First-principles data

## Ti2MnB2 in P4/mbm
r²SCAN results
shortest B–B distance: 1.78 Å
Ti–B nearest-neighbor distance: 2.30 Å
Mn–B nearest-neighbor distance: 2.33 Å

## MoHfCa2O6 in P2_1/c
r2SCAN+U results
Mo–O nearest-neighbor distance: 2.02 Å
Hf–O nearest-neighbor distance: 2.05 Å
Ca–O nearest-neighbor distance: 2.34 Å

## KDy(SO4)2·H2O in P2_1/c
r²SCAN results
H–O nearest-neighbor distance: 0.97 Å
S–O nearest-neighbor distance: 1.46 Å
Dy–O nearest-neighbor distance: 2.29 Å
K–O nearest-neighbor distance: 2.69 Å

## Cu3RaO4 in Cmmm
r²SCAN results
Cu–O nearest-neighbor distance: 1.91 Å
Ra–O nearest-neighbor distance: 2.90 Å